SOGGA run on NiCuP [F-43m, No. 216] finished: C44 = 71.88 GPa, direction-averaged Drude plasma frequency = 7.403 eV, bulk resistivity × MFP, directional mean = 6.198 10⁻¹⁶ Ω m², polycrystalline Poisson's ratio ν (Hill average) = 0.340, longitudinal sound speed in the polycrystalline material = 6.151 km/s, S-wave velocity of the polycrystalline material = 3.026 km/s
DFT-PBEsol run on Ga2In3P3Sb2 [R3m, No. 160] finished: C44 = 23.03 GPa, polycrystalline Poisson's ratio ν (Hill average) = 0.286, Vickers hardness predicted by an empirical model = 4.268 GPa, longitudinal sound speed in the polycrystalline material = 4.293 km/s, S-wave velocity of the polycrystalline material = 2.350 km/s, elastic-constant Debye temperature TD = 261.3 K
MACE-MPA-0 (machine-learned potential) run on MgSrS2O8 [P-3m1, No. 164] finished: C44 = 30.88 GPa, polycrystalline Poisson's ratio ν (Hill average) = 0.291, longitudinal sound speed in the polycrystalline material = 5.287 km/s, S-wave velocity of the polycrystalline material = 2.872 km/s, elastic-constant Debye temperature TD = 397.9 K
PBE0 run on Mg4AsSe2Cl [I4/mmm, No. 139] finished: C44 = 36.64 GPa, maximum zone-centre vibrational frequency of the computational cell = 279.5 1/cm, polycrystalline Poisson's ratio ν (Hill average) = 0.241, longitudinal sound speed in the polycrystalline material = 5.212 km/s, S-wave velocity of the polycrystalline material = 3.046 km/s, elastic-constant Debye temperature TD = 366.5 K
SevenNet-l3i5 (machine-learned potential) run on Sn8Cu2AuIn [I4/mmm, No. 139] finished: C44 = 2.30 GPa, polycrystalline Poisson's ratio ν (Hill average) = 0.448
PET-OMat-S (machine-learned potential) run on YCsSe2 [R3m, No. 160] finished: C44 = 16.13 GPa, polycrystalline Poisson's ratio ν (Hill average) = 0.264, longitudinal sound speed in the polycrystalline material = 3.515 km/s, S-wave velocity of the polycrystalline material = 1.990 km/s, elastic-constant Debye temperature TD = 205.2 K
PET-OMat-S (machine-learned potential) run on RuNi3 [I4/mmm] finished: C44 = 135.4 GPa, polycrystalline Poisson's ratio ν (Hill average) = 0.293, longitudinal sound speed in the polycrystalline material = 5.686 km/s, S-wave velocity of the polycrystalline material = 3.074 km/s, elastic-constant Debye temperature TD = 452.3 K
MACE-MPA-0 (machine-learned potential) run on B2NP [P3m1, No. 156] finished: C44 = 87.09 GPa, polycrystalline Poisson's ratio ν (Hill average) = 0.290, Vickers hardness predicted by an empirical model = 13.83 GPa, longitudinal sound speed in the polycrystalline material = 10.07 km/s, S-wave velocity of the polycrystalline material = 5.479 km/s, elastic-constant Debye temperature TD = 872.8 K
MACE-MPA-0 (machine-learned potential) run on GaYSr [P4/nmm, No. 129] finished: C44 = 15.84 GPa, polycrystalline Poisson's ratio ν (Hill average) = 0.268, longitudinal sound speed in the polycrystalline material = 3.707 km/s, S-wave velocity of the polycrystalline material = 2.086 km/s, elastic-constant Debye temperature TD = 216.8 K
PET-OMat-S (machine-learned potential) run on MoMnF6 [R-3, No. 148] finished: C44 = 14.43 GPa, polycrystalline Poisson's ratio ν (Hill average) = 0.157, longitudinal sound speed in the polycrystalline material = 2.984 km/s, S-wave velocity of the polycrystalline material = 1.903 km/s, elastic-constant Debye temperature TD = 246.2 K
Stillinger-Weber (force field) run on Cd7S5Te2 [R3m, No. 160] finished: C44 = 30.07 GPa, polycrystalline Poisson's ratio ν (Hill average) = 0.258, longitudinal sound speed in the polycrystalline material = 4.304 km/s, S-wave velocity of the polycrystalline material = 2.458 km/s, elastic-constant Debye temperature TD = 270.5 K
PET-OMAD-S (machine-learned potential) run on SnZr4C2As [P-6m2, No. 187] finished: C44 = 104.8 GPa, polycrystalline Poisson's ratio ν (Hill average) = 0.253, longitudinal sound speed in the polycrystalline material = 5.852 km/s, S-wave velocity of the polycrystalline material = 3.364 km/s, elastic-constant Debye temperature TD = 434.2 K
EAM (force field) run on AlMoFe [P-3m1, No. 164] (remark: not the ground state; doubtful: it relaxed to a cell whose proportions differ from the given one's by over 8%) finished: C44 = 33.44 GPa, maximum zone-centre vibrational frequency of the computational cell = 320.6 1/cm, enthalpy of mixing ΔH_mix from the P-3m1 end members Fe2Al and Mo2Al = 10.79 meV atom⁻¹, polycrystalline Poisson's ratio ν (Hill average) = 0.334, longitudinal sound speed in the polycrystalline material = 5.169 km/s, S-wave velocity of the polycrystalline material = 2.580 km/s
DFT-HSE06 run on Sn4Cr [Im-3m, No. 229] finished: C44 = 26.73 GPa, largest single-site spin moment (m_max) = 3.580 Bohr magnetons, polycrystalline Poisson's ratio ν (Hill average) = 0.271, longitudinal sound speed in the polycrystalline material = 3.587 km/s, S-wave velocity of the polycrystalline material = 2.010 km/s, elastic-constant Debye temperature TD = 225.0 K
PET-MAD-S 1.6 (machine-learned potential) run on Zn3Cd3S4Se2 [P3m1, No. 156] finished: C44 = 17.86 GPa, polycrystalline Poisson's ratio ν (Hill average) = 0.345, longitudinal sound speed in the polycrystalline material = 4.316 km/s, S-wave velocity of the polycrystalline material = 2.100 km/s, elastic-constant Debye temperature TD = 245.3 K
PET-OMAD-S (machine-learned potential) run on Ba2SbBr [R-3m, No. 166] finished: C44 = 17.60 GPa, polycrystalline Poisson's ratio ν (Hill average) = 0.246, longitudinal sound speed in the polycrystalline material = 2.885 km/s, S-wave velocity of the polycrystalline material = 1.675 km/s, elastic-constant Debye temperature TD = 160.8 K